Simulation summary

Calculations on Sc3RuLiAg (space group I4/mmm, no. 139) with optB88-vdW (remark: doubtful: it includes the strain energy of another functional's geometry) yield a mixing enthalpy with respect to P4/mmm Sc3RuAg2 and P4/mmm Sc3RuLi2 of -36.08 meV atom⁻¹.